With DFT-PBE, we obtain for tetragonal Pb2BiNbO6 (space group P4/mmm) an E_form of -1.5 eV atom⁻¹. Calculations on tetragonal La2Ag2Zr3O10 (space group I4/mmm) with r2SCAN+rVV10 (remark: doubtful: it includes the strain energy of another functional's geometry) yield an E_form of -3.1 eV atom⁻¹.